First-principles data

isotropic Eliashberg theory in r2SCAN run on tetragonal LaIrPdGe2 (P4/nmm, No. 129) finished: superconducting transition temperature from isotropic Eliashberg theory = 2.6 K
Eliashberg theory (on r2SCAN's linear response, with PBEsol's spin-orbit correction) run on Ta2W5 (I4/mmm), spin-orbit: if heavy finished: superconducting transition temperature from isotropic Eliashberg theory = 0.0 K, anisotropic Migdal–Eliashberg critical temperature T_c (r²SCAN, SOC-corrected where applicable) = 0.0 K, total EPC strength = 0.14, ω_log (r2SCAN, with any SOC correction) = 18.1 meV, r2SCAN electronic specific heat coefficient γ, including any spin-orbit correction = 5.77 mJ/(mol K²), λ_ep⟨(ħω)²⟩ in r²SCAN, including any correction for spin–orbit coupling = 55 meV²
isotropic Eliashberg theory in r2SCAN run on Mg2ScO3 (Immm) finished: superconducting transition temperature from isotropic Eliashberg theory = 0.5 K
isotropic Eliashberg theory in r2SCAN run on hexagonal Pr3PdPt2Al3 (P-62m, No. 189) finished: superconducting transition temperature from isotropic Eliashberg theory = 1.3 K
Eliashberg theory (on r2SCAN's linear response, with PBEsol's spin-orbit correction) run on trigonal Y3Ru2Hg (P-3m1, No. 164), spin-orbit: if heavy finished: superconducting transition temperature from isotropic Eliashberg theory = 0.0 K, anisotropic Migdal–Eliashberg critical temperature T_c (r²SCAN, SOC-corrected where applicable) = 0.0 K, total EPC strength = 0.25, ω_log (r2SCAN, with any SOC correction) = 10.2 meV, r2SCAN electronic specific heat coefficient γ, including any spin-orbit correction = 9.03 mJ/(mol K²), λ_ep⟨(ħω)²⟩ in r²SCAN, including any correction for spin–orbit coupling = 45 meV²
isotropic Eliashberg theory in r2SCAN run on Ti2N (P4/nmm), spin-orbit: if heavy finished: superconducting transition temperature from isotropic Eliashberg theory = 0.3 K
isotropic Eliashberg theory in r2SCAN run on tetragonal Ti2Rh3 (I4/mmm, No. 139) finished: superconducting transition temperature from isotropic Eliashberg theory = 1.6 K
Eliashberg theory (on r2SCAN's linear response, with PBEsol's spin-orbit correction) run on tetragonal Hf2W3Re2 (I4/mmm, No. 139), spin-orbit: if heavy finished: superconducting transition temperature from isotropic Eliashberg theory = 0.0 K, anisotropic Migdal–Eliashberg critical temperature T_c (r²SCAN, SOC-corrected where applicable) = 0.0 K, total EPC strength = 0.19, ω_log (r2SCAN, with any SOC correction) = 16.8 meV, r2SCAN electronic specific heat coefficient γ, including any spin-orbit correction = 7.19 mJ/(mol K²), λ_ep⟨(ħω)²⟩ in r²SCAN, including any correction for spin–orbit coupling = 65 meV²
isotropic Eliashberg theory in r2SCAN run on rhombohedral Ag3Al5 (R3m, No. 160), spin-orbit: if heavy finished: superconducting transition temperature from isotropic Eliashberg theory = 0.0 K
isotropic Eliashberg theory in r2SCAN run on monoclinic Ti5VC5 (C2/m, No. 12) finished: superconducting transition temperature from isotropic Eliashberg theory = 0.4 K
isotropic Eliashberg theory in r2SCAN run on cubic YB12 (Fm-3m, No. 225) finished: superconducting transition temperature from isotropic Eliashberg theory = 0.0 K [measured: superconducting temperature 4.7 K]
isotropic Eliashberg theory in r2SCAN run on monoclinic Sc6As5Se (C2/m, No. 12) finished: superconducting transition temperature from isotropic Eliashberg theory = 0.0 K